Simulation summary

Crystal & Symmetry & Functional & Result \\
\hline
La2Ni4AlSi & P-3m1 & r2SCAN & Fermi-level density of states 0.74 per eV per atom \\
Mg-Zn-In compound Mg8ZnIn5 & I-4 & r2SCAN & computed band gap Eg 0.00 eV \\
Zn3Te2O6Cl2 & C2/m & r2SCAN+rVV10 & principal EFG component Vzz at the Te site -45.6 ×10²¹ V/m²; electric field gradient asymmetry η at the tellurium nucleus 0.19; principal EFG component Vzz at the Cl site 5.25 ×10²¹ V/m²; electric field gradient asymmetry η at the chlorine nucleus 0.03; magnitude of the Cl quadrupole coupling constant 10.4 MHz; highest-frequency Cl NQR line 5.18 MHz \\
potassium lead vanadium oxide KPbVO5 & C2/c & r2SCAN & principal EFG component Vzz at the V site -2.09 ×10²¹ V/m²; electric field gradient asymmetry η at the vanadium nucleus 0.60; magnitude of the V quadrupole coupling constant 2.62 MHz; highest-frequency V NQR line 0.541 MHz \\
francium actinium silver chloride Fr2AcAgCl6 & Fm-3m & r2SCAN+rVV10 & E_hull 40 meV atom⁻¹; mass density 4.86 g/cm³; formation energy E_f calculated with spin–orbit coupling (SOC) -2.200 eV/atom \\
lanthanum bismuth telluride La4BiTe3 & R-3m & r2SCAN+rVV10 & La 5d partial density of states at the Fermi level per eV per La atom 0.82; La 4f partial density of states at the Fermi level per eV per La atom 0.19; Bi 6s partial density of states at the Fermi level per eV per Bi atom 0.003; Bi 6p partial density of states at the Fermi level per eV per Bi atom 0.092; Te 5s partial density of states at the Fermi level per eV per Te atom 0.004; Te 5p partial density of states at the Fermi level per eV per Te atom 0.068 \\
lanthanum iridium indium germanide La2Ir4InGe3 & P-4m2 & r2SCAN & imaginary part of the interband dielectric function at 3 eV 15; imaginary part of the interband dielectric function at 5 eV 9.3 \\
RbBS3 & P21/c & r2SCAN & C11 26.8 GPa; C12 11.7 GPa; C13 10.4 GPa; C22 32.0 GPa; C23 6.0 GPa; C33 68.3 GPa \\
CaAl2O(BO3)2 & R-3c & r2SCAN & average net Bader charge per Ca atom 1.66 e; average net Bader charge per Al atom 2.58 e; average net Bader charge per B atom 2.43 e; average net Bader charge per O atom -1.67 e \\
potassium cadmium plutonium sulfide K2CdPuS4 & P2/m & r2SCAN+rVV10 & CBM effective mass 4.30 mₑ \\
strontium cerium vanadium oxide SrCeV2O8 & I-4m2 & r2SCAN & first-order pressure coefficient of the electronic gap 44.7 meV/GPa; computed change in band gap per unit volumetric strain -4.93 eV; computed dE_g^dir/d ln V -5.44 eV; inverse volume compressibility 110 GPa \\
silver tin selenide Ag2SnSe2 & R-3m & HSE06 & computed band gap in the presence of spin-orbit coupling 0.00 eV \\